{"compound": "InSbO4", "space_group": "I41/amd", "method": "DFT-HSE06", "calculated Eg^dir [eV]": 2.658}
{"compound": "Sr-Mg-Au-Ga compound SrMgAu2Ga2", "space_group": "P-3m1, #164", "method": "PET-OMAD-S (machine-learned potential)", "formation energy [eV/atom]": -0.6}
{"compound": "ordered Pt2Ge0.5Si0.5", "space_group": "P4/mmm, #123", "method": "MS0", "calculated bandgap [eV]": 0.0}
{"compound": "BaCaZn2Si2", "space_group": "P-3m1", "method": "HSEsol", "volume [Å³ per atom]": 23}